At the MACE-MPA-0 (machine-learned potential) level, Cd₄S₂SeTe (P3m1) (P3m1-ordered, unlike-pair fraction 30%) shows a heat of formation of -0.57 eV atom⁻¹.
At the PET-OMAD-S (machine-learned potential) level, AlBP₂ (C2/m) (remark: doubtful: it includes the strain energy of another functional's geometry) shows a heat of formation of -0.04 eV atom⁻¹.